Calculated properties

ion-pair production in the gas phase (e + La(OAc)3 → La(OAc)2⁺ + OAc⁻ + e) | B2GP-PLYP-D3(BJ)//ωB97X-D3(BJ) (remark: not checked against measurements) | thermochemical threshold energy at 0 K: 7.77 eV
the gas-phase dissociative ionization e⁻ + SbH2(NiPr2) → SbH(NiPr2) + H⁺ + 2 e⁻ | B2GP-PLYP-D3(BJ)//ωB97X-D3(BJ) (remark: not checked against measurements) | thermochemical threshold energy at 0 K: 16.07 eV
gas-phase ion-pair formation e⁻ + MnCp(C2Me2)(CO) → Mn(C2Me2)(CO)⁺ + Cp⁻ + e⁻, C2Me2: 2-butyne | r2SCAN-D4//ωB97X-D3(BJ) (remark: not checked against measurements; a ground state's spin is unsure) | thermochemical threshold energy at 0 K: 7.74 eV
the gas-phase ion-pair formation e⁻ + Se(NH2)(OtBu) → Se(NH2)⁻ + OtBu⁺ (rearranged) + e⁻ | CCSD(T)//ωB97X-D3(BJ) (remark: not checked against measurements) | thermochemical threshold energy at 0 K: 6.92 eV
PCl(NiPr2)⁻ formation by electron attachment to gas-phase PCl2(NiPr2) with loss of a neutral chlorine atom | r2SCAN-D4//ωB97X-D3(BJ) (remark: not checked against measurements) | thermochemical threshold energy at 0 K: 2.27 eV